Simulation summary

Q: What does one-shot HSE06 on r2SCAN+rVV10 orbitals and geometries give for a free-standing (010) film of 6 cation layers cut from monoclinic (P21/c) ZrO2 (with 1 H2O taken up on each face per 27 Å² cell) (remark: not checked against measurements)?
A: The energy relative to the bulk monoclinic (P21/c) phase and free H2O at 0 K is 173.3 meV per cation.

Task: estimate the r2SCAN+rVV10 result for an N atom (bonded to 2 C and Sn) of intact adsorbed Sn(NMe2)4 on InGaZnO₄ (amorphous, 6.9 surface OH per nm²) (coverage 0.86 per nm²) (remark: one small patch, and a learned potential made the glass; the surface is metastable, as it has a lower form; at best metastable, as a reacted form is lower).
Answer: shortest bond length N-C 1.44 Å, longest bond length N-C 1.45 Å, bond length N-Sn 2.09 Å and height above the adsorbate-free surface's top heavy atom 2.8 Å

Q: What does r2SCAN give for wurtzite AlN alloyed with Mg and Ta at 4.17% and 2.08% of the cation sites, respectively (stress-free, one quasi-random Al45Mg2TaN48 cell)?
A: The longitudinal sound speed along c at open circuit is 10.51 km/s.

Q: What does B2GP-PLYP-D3(BJ)//ωB97X-D3(BJ) give for the gas-phase dissociative electron attachment e⁻ + Mo(NtBu)(OH)2 → Mo(NtBu)(OH)⁻ + OH (remark: not checked against measurements; a ground state's spin is unsure; spin-contaminated)?
A: The thermochemical threshold energy at 0 K is 3.49 eV.

Task: estimate the r2SCAN+rVV10 result for Pt adatom on free-standing monolayer InSe (remark: not checked against measurements).
Answer: formation energy when neutral (from fcc Pt) 1.81 eV

Task: estimate the optB88-vdW//r2SCAN+rVV10 result for the reaction [C5H6O2]H* + AlMe2(OiPr) → [C5H6O2]AlMe(OiPr)* + CH4 (AlMe2(OiPr) = isopropoxodimethylaluminium) at a full inhibitor layer of acetylacetone (enol) (bound by Hacac → C5H7O2* + ½ H2; 2.5 per nm²) on bare (0001) face of ruthenium (1.57 nm² cell) (remark: not checked against measurements).
Answer: transition-state energy (relative to the separated reactants) -0.19 eV, activation barrier (from the adsorbed state) 1.26 eV, reaction energy (from the separated reactants to the adsorbed products) -3.12 eV and reaction energy (from the separated reactants to the separated products) -2.76 eV

Task: estimate the rev-vdW-DF2 result for adsorbed cyclic CCHCHCHCH on the Si-terminated RhSi(011) surface (MnP structure type, lattice parameters b < a < c) (remark: this method missed its lab check).
Answer: formation energy (against CH4(g) and H2(g)) 5.58 eV

Task: estimate the ωB97M-V//ωB97X-D3(BJ) result for the Cl-loss channel forming MoO₂F⁻ in DEA to gaseous MoO₂FCl (remark: not checked against measurements).
Answer: thermochemical threshold energy at 0 K 1.83 eV